bare Al(111), ordered monolayer of the phosphonic acid C11H25O4P (R-PO(OH)2 → RPO3H* + ½ H2, R = 11-hydroxyundecyl), 3.63 molecules per nm², 1 per cell by rev-vdW-DF2 (remark: this kind of calculation missed its lab check; such tilts were far too large) -> angle between the chain axis and the surface normal 51 degrees
pristine (100) face of TiC, ordered monolayer of the carboxylic acid C5H10O2 (R-COOH → RCOO* + ½ H2, R = butyl), Γ = 5.36 molecules nm⁻², 1/cell by rev-vdW-DF2 (remark: this kind of calculation missed its lab check; such tilts were far too large) -> angle between the chain axis and the surface normal 30 degrees
bare wurtzite ZnO(10-10), ordered monolayer of the phosphonic acid C11H25O4P (R-PO(OH)2 → RPO3H* + H*, R = 11-hydroxyundecyl, H* on a surface anion), 2.98 molecules per nm², 1 per cell by rev-vdW-DF2 (remark: this kind of calculation missed its lab check; such tilts were far too large) -> angle between the chain axis and the surface normal 55 degrees
clean Rh(111), ordered monolayer of the carboxylic acid C11H5F17O2 (R-COOH → RCOO* + ½ H2, R = 1H,1H,2H,2H-perfluorodecyl), Γ = 2.3 molecules nm⁻², 1/cell by rev-vdW-DF2 (remark: this kind of calculation missed its lab check; such tilts were far too large) -> angle between the chain axis and the surface normal 56 degrees